First-principles data

* splitting of chemisorbed SiHCl into adsorbed SiH and a chlorine adatom on Si-terminated MoSi2(112) with the tetragonal structure: harmonic transition-state theory on RPBE//rev-vdW-DF2 (remark: the surface itself rearranges) log10(k_rev/s⁻¹) at 300 °C, per site at unit coverages 6.6
* Al(CH3)2I* → Al(CH3)2* + I* step on the Al-terminated γ-TiAl(110) slab: harmonic transition-state theory on r²SCAN+rVV10//rev-vdW-DF2 (remark: the same calculation in rev-vdW-DF2 missed its lab check on barriers; no saddle, as the path falls straight to the products; the slab's lower magnetic state isn't used; a reactant or product has no intact minimum; further bonds break past the saddle) log10(k_rev/s⁻¹) at 300 °C, per site at unit coverages 13.1
* Al(CH3CH(CH2)CH3)2* + RhF6* → Al(CH3CH(CH2)CH3)2F* + RhF5* on the Al/Rh-terminated RhAl(110) surface: harmonic transition-state theory on optB88-vdW//rev-vdW-DF2 (remark: the same calculation in rev-vdW-DF2 missed its lab check on barriers; further bonds break past the saddle) log10(k_rev/s⁻¹) at 300 °C, per site at unit coverages -23.0
* SiHF3* → SiHF2* + F* on the Si-terminated C54-TiSi2(111) surface: harmonic transition-state theory on RPBE//rev-vdW-DF2 (remark: a lower path, on which other bonds change too, may exist) log10(k_rev/s⁻¹) at 300 °C, per site at unit coverages 2.1, log10 of the fraction of gas-phase collisions with the surface that lead to reaction at 300 °C -16.6